Formula, System, Functional, Remark, Core-level C 1s binding-energy shift (relative to C bonded to 3 H and N in gaseous SiH(NMe2)3) [eV]
amorphous SiO2 bearing 4.1 OH groups per square nanometer, "C atom (in C4H13N2Si; bonded to 3 H and N; one of 4 alike) of the adsorbed product of the step O-H* + SiH(NMe2)3 → O-SiH(NMe2)2* + HNMe2, areal coverage of 0.69 per square nanometer", r2SCAN ΔSCF on r2SCAN+rVV10 geometries, "not checked against measurements; one small patch, and a learned potential made the glass; the surface is metastable, as it has a lower form; the product may have lower forms", 0.17